Within HSE06-D3(BJ)//r²SCAN+rVV10, the reaction AsH2C(CH3)3(g) + CH3* → AsHC(CH3)3* + CH4(g) (exchange with a surface group; the molecule's H atom bonds to the surface group's C atom, and the rest of the molecule stays on the surface) at a surface Ga atom on (110) face of GaP, otherwise bare (one P neighbour carrying H, 1.25 nm² slab cell) (remark: its k-points omit Γ, so the gap may be too wide) is found to have a calculated initial band gap Eg of the thin slab with its surface states of 2.38 eV, a highest occupied level of the slab relative to the vacuum level before the reaction of -5.88 eV, an E_LUMO − E_vac of the slab before reaction of -3.50 eV, a calculated thin-slab Eg at the TS including surface states of 2.44 eV, a calculated thin-slab band gap with surface states for the product surface after any gaseous product has desorbed of 2.06 eV and a vacuum-referenced highest occupied level of the reacted slab once any volatile product has desorbed of -5.55 eV.
The etch step (*Ge)Ge(OH)3 + HF(g) → *GeH + GeF(OH)3(g) (HF breaking the last Ge-Ge back bond) on Ge(111), with one H on each top Ge atom (1.25 nm² cell) was studied in HSE06-D3(BJ)//r²SCAN+rVV10 (remark: its k-points omit Γ, so the gap may be too wide), where its calculated energy gap Eg of the thin slab with its surface states prior to the reaction equals 1.82 eV, its highest occupied level of the slab relative to the vacuum level before reaction equals -5.00 eV, its vacuum-aligned LUMO level of the starting slab equals -3.18 eV, its calculated Eg of the thin slab at the TS, surface states included equals 1.83 eV, its calculated E_LUMO − E_HOMO of the reacted thin slab (surface states counted, any gas product removed) equals 1.82 eV and its vacuum-referenced energy of the slab's highest occupied state after reaction and desorption of any volatile product equals -4.87 eV.
Within HSE06-D3(BJ)//r²SCAN+rVV10, the reaction N-H* + AlMe2Cl → N-AlMe2* + HCl (first ligand exchange) on β-Si3N4(0001) with 6.0 NH2 and 6.0 NH per nm² (1.50 nm² cell) is found to have a calculated initial band gap Eg of the thin slab with its surface states of 4.14 eV, a highest occupied level of the slab relative to the vacuum level before the reaction of -4.86 eV, an E_LUMO − E_vac of the slab before reaction of -0.72 eV, a calculated thin-slab band gap with surface states for the product surface after any gaseous product has desorbed of 4.42 eV, a vacuum-referenced highest occupied level of the reacted slab once any volatile product has desorbed of -5.44 eV and a position of the reacted slab's lowest empty electronic state relative to E_vac after release of any product gas of -1.02 eV.
The reaction O-H* + SiMe3(NHSiMe3) + H2O → O-SiMe3* + SiMe3(NH2) + H2O (first ligand exchange) on (101) face of α-cristobalite (SiO2) bearing 4.9 single silanols (≡Si–OH) per square nanometre (computational cell spanning 1.63 nm^2) was studied in HSE06-D3(BJ)//r²SCAN+rVV10, where its calculated initial band gap Eg of the thin slab with its surface states equals 7.75 eV, its highest occupied level of the slab relative to the vacuum level before the reaction equals -9.20 eV, its E_LUMO − E_vac of the slab before reaction equals -1.44 eV, its calculated thin-slab band gap with surface states for the product surface after any gaseous product has desorbed equals 6.77 eV, its vacuum-referenced highest occupied level of the reacted slab once any volatile product has desorbed equals -7.98 eV and its position of the reacted slab's lowest empty electronic state relative to E_vac after release of any product gas equals -1.22 eV.
Within r²SCAN+rVV10, the etch step (*Ge)2(*GeH)Si(OH) + HF(g) + H2O(g) → (*Ge)(*GeH)SiF(OH) + *GeH + H2O(g) (HF breaking the Si-Ge back bond, with H2O as the proton's relay) on Si0.5Ge0.5(100) surface with OH on the Si atom and H on the Ge atom of every dimer, on alternating sides of the dimer row (central Si with r(Si–O) = 1.66 Å and r(Si–Ge) = 2.39, 2.39, 2.46 Å before reaction, scissile bond 2.39 Å, A_cell = 1.22 nm²) (remark: its k-points omit Γ, so the gap may be too wide; one random arrangement of the alloy) is found to have a calculated energy gap Eg of the thin slab with its surface states prior to the reaction of 1.49 eV and a calculated E_LUMO − E_HOMO of the reacted thin slab (surface states counted, any gas product removed) of 1.59 eV.
The etch step CH2F2(g) → CH2F (on 1 Cu) + F (on 1 Cu), with the surface's Cu-Cu and Cu-Cu formed (CH2F2 breaking its C-F bond) on bare Cu2O(111) (1.24 nm² cell) was studied in HSE06-D3(BJ)//r²SCAN+rVV10 (remark: the surface is metastable, as it has a lower form), where its calculated energy gap Eg of the thin slab with its surface states prior to the reaction equals 2.05 eV, its highest occupied level of the slab relative to the vacuum level before reaction equals -5.84 eV, its vacuum-aligned LUMO level of the starting slab equals -3.79 eV and its calculated electronic band gap of the product-adsorbed thin slab, with surface states included equals 0.90 eV.
Within HSE06-D3(BJ)//r²SCAN+rVV10, the etch step CH3F(g) → CH3 (on 1 O) + F (on 1 Al) (CH3F breaking its C-F bond) on clean alpha-Al2O3 (1-102) (lateral cell size: 1.22 nm²) is found to have a calculated energy gap Eg of the thin slab with its surface states prior to the reaction of 5.74 eV, a highest occupied level of the slab relative to the vacuum level before reaction of -7.38 eV, a vacuum-aligned LUMO level of the starting slab of -1.64 eV, a calculated Eg of the thin slab at the TS, surface states included of 4.10 eV and a calculated electronic band gap of the product-adsorbed thin slab, with surface states included of 5.66 eV.
Within HSE06-D3(BJ)//r²SCAN+rVV10, the etch step *AsH2 + *AsH → *As + AsH3(g) (AsH3 forming from AsH2 and a neighbouring AsH; once the site has reacted with 3 HCl) on GaAs(110) (clean surface) (lateral cell size: 1.35 nm²) (remark: its k-points omit Γ, so the gap may be too wide; the initial surface may have a lower form) is found to have a calculated energy gap Eg of the thin slab with its surface states prior to the reaction of 2.07 eV, a highest occupied level of the slab relative to the vacuum level before reaction of -6.28 eV and a vacuum-aligned LUMO level of the starting slab of -4.21 eV.
The etch step Br2(g) → Br (held as an anion, near the surface but with no covalent bond to it) + Br (on 3 Mo) (Br2 breaking its Br-Br bond) on ML MoS2 with 1/16 of its upper-layer S sites vacant (lateral cell size: 1.40 nm²) was studied in HSE06-D3(BJ)//r²SCAN+rVV10 (remark: its k-points omit Γ, so the gap may be too wide; the molecule's bond ends only stretched, and its full parting wasn't followed), where its calculated electronic band gap of the product-adsorbed thin slab, with surface states included equals 1.56 eV.
The etch step (*Si)(*SiH)Si(OH)2 + HF(g) → (*SiH)SiF(OH)2 + *SiH (HF breaking the Si-Si back bond; once the site has reacted with 1 H2O) on Si(110), with one H on each top Si atom (1.25 nm² cell) was studied in HSE06-D3(BJ)//r²SCAN+rVV10 (remark: its k-points omit Γ, so the gap may be too wide), where its calculated energy gap Eg of the thin slab with its surface states prior to the reaction equals 2.48 eV, its highest occupied level of the slab relative to the vacuum level before reaction equals -5.43 eV, its vacuum-aligned LUMO level of the starting slab equals -2.95 eV, its calculated Eg of the thin slab at the TS, surface states included equals 2.33 eV and its calculated electronic band gap of the product-adsorbed thin slab, with surface states included equals 2.55 eV.
Within HSE06-D3(BJ)//r²SCAN+rVV10, the reaction Be (adatom) + Ga (top layer) → Be (top layer) + Ga (adatom) (incorporation of an adatom) on bare GaP(110) (computational cell spanning 1.25 nm^2) (remark: its k-points omit Γ, so the gap may be too wide) is found to have a calculated gap of the thin slab with its surface states (with Be as an adatom) of 1.88 eV, a highest occupied level of the slab (with Be as an adatom, relative to vacuum) of -5.48 eV, a lowest unoccupied level of the slab (with Be as an adatom, relative to vacuum) of -3.60 eV, a calculated gap of the thin slab with its surface states (with Be in the top layer, and the Ga atom that it displaced as an adatom nearby) of 2.13 eV, a highest occupied level of the slab (with Be in the top layer, and the Ga atom that it displaced as an adatom nearby, relative to vacuum) of -5.62 eV and a lowest unoccupied level of the slab (with Be in the top layer, and the Ga atom that it displaced as an adatom nearby, relative to vacuum) of -3.48 eV.